Crystal & Space group & System & Theory & E_m (Cu_i, lowest-barrier path, MLIP) [eV] \\
\hline
monoclinic ferric arsenate & #14 & ion: Cu, by: interstitial, directions: 1 & a learned potential (on structures that it relaxed and DFT didn't) & 0.673 \\
Mn2Mg11O13 & #71 & ion: Cu, by: interstitial, directions: 1 & a learned potential (on structures that it relaxed and DFT didn't) & 0.189 \\
inverse spinel nickel gallate & #74 & ion: Cu, by: interstitial, directions: 1 & a learned potential (on structures that it relaxed and DFT didn't) & 0.549 \\
Li2MnC2O6 & #43 & ion: Cu, by: interstitial, directions: 1 & a learned potential (on structures that it relaxed and DFT didn't) & 0.441 \\
NiNd2BaO5 & #71 & ion: Cu, by: interstitial, directions: 1 & a learned potential (on structures that it relaxed and DFT didn't) & 1.793 \\
ZrLu2O5 & #63 & ion: Cu, by: interstitial, directions: 1 & a learned potential (on structures that it relaxed and DFT didn't) & 1.33 \\
ZrHf2N4 & #63 & ion: Cu, by: interstitial, directions: 1 & a learned potential (on structures that it relaxed and DFT didn't) & 3.12 \\